Computed values

At the HSE06 hybrid DFT level, an N DB with three Ga back bonds near the Al2SiO5/(0001) GaN interface (1.1 Å into the GaN from interface 2, the N face, (000-1), of GaN against Al2SiO5, total charge 0, reaction: among the atoms of N• + H2, a step that breaks N-H and forms N-H) (remark: one path at one site in one model; a more direct path may be much lower; the dangling bond's spin starts on another atom; not checked against measurements) shows an energy of the transition state relative to the neutral dangling bond alone and H2 in the gas of 0.89 eV. At the LC-ωPBE level, a Ga dangling bond (backed by three N) near the interface of SiO2 on GaN(1-100) (0.7 Å into the GaN from interface 2, total charge 0, reaction: Ga• + H2 → Ga-H + H) (remark: one path at one site in one model; a doubtful saddle; no saddle lies above both ends; not checked against measurements) shows an energy of the transition state relative to the neutral dangling bond alone and H2 in the gas of 1.16 eV.